Simulation summary

Be2Mn (P63/mmc, hexagonal) | r²SCAN | G-modulus 154 GPa | Young's modulus (Y) 309 GPa | Poisson ratio (ν) 0.00 | ρ_calc 4.32 g/cc | hydrostatic bulk modulus 104 GPa | universal elastic anisotropy index 0.00 [measured: density 4.494 g/cm³ (X-ray density)]
Ca3Cu3P4O16 (P21/c, monoclinic) | r²SCAN | bulk modulus B0 76 GPa
IrFeK2O6 (Fm-3m, cubic) | r2SCAN+U | plasma energy 1.75 eV | √⟨v_F²⟩ 1.81 ×10⁵ m/s | figure of merit ρ0λ 30.9 ×10⁻¹⁶ Ω m²
Ru2Ta (Cmmm, orthorhombic) | r²SCAN | interband ε2 averaged over 800–2500 nm 39
RbTiI3 (C2/m) | r2SCAN+U+rVV10 | net spin moment 0.00 Bohr magnetons per atom
FeSbO4 (Cmmm) | r2SCAN+U | G-modulus 103 GPa | Young's modulus (Y) 265 GPa | Poisson ratio (ν) 0.28 | ρ_calc 6.01 g/cc | hydrostatic bulk modulus 196 GPa | universal elastic anisotropy index 1.4 [measured: FeSbO4 (rutile, P42/mnm): density 6 g/cm³ (powder)]
BaCaCuSb2 (Cmc21) | r2SCAN+rVV10 | volume per atom 30.0 Å³ per atom
Bi2AgLiS4 (P2/m, monoclinic) | r²SCAN | volume per atom 22.0 Å³ per atom
PbRb2Cl6 (Fm-3m, cubic) | r2SCAN+rVV10 | ratio of bulk to shear moduli (K/G) 1.95 | speed of longitudinal sound waves 2.83 km s⁻¹ | speed of sound (transverse waves) 1.56 km s⁻¹ | average sound velocity 1.74 km s⁻¹ | θ_Debye 169 K | theoretical minimum κL 0.35 W/mK
C11H13FO4 (C2, monoclinic) | r2SCAN+rVV10 | volume per atom 8.4 Å³ per atom
Sr4BiNTe (I4mm) | r2SCAN shifted to the HSE06 gap with spin–orbit coupling | ordinary refractive index at 589 nm 3.09 | refractive index nc at 589 nm 2.96
Ir2Sm3Si2 (Cmcm, orthorhombic) | r²SCAN | PDOS(EF) of samarium 5d orbitals per eV per atom of Sm 0.54 | PDOS(EF) of iridium 5d orbitals per eV per atom of Ir 0.26 | PDOS(EF) of silicon 3p orbitals per eV per atom of Si 0.21